Simulation summary

formula; functional; remark; undoped conductivity over relaxation time (300 K) [×10¹⁸ per Ω m s]; undoped conductivity over relaxation time (600 K) [×10¹⁸ per Ω m s]; undoped conductivity over relaxation time (900 K) [×10¹⁸ per Ω m s]
B1 HoP; r²SCAN + SOC; The undoped crystal's own electrons and holes change the coefficient by 10 μV/K or more up to 10²⁰ per cm³ at 300 K, up to 10²¹ at 600 K and up to 10²¹ at 900 K, and the second set's often at heavier doping and lower temperature too. Those values, of which some even have their sign reversed, hang on the overlap, and on giving electrons and holes the same relaxation time. r2SCAN can close a real gap. In the DFT code and without spin-orbit coupling, HSE06 gives these bands no gap; 79; 81; 84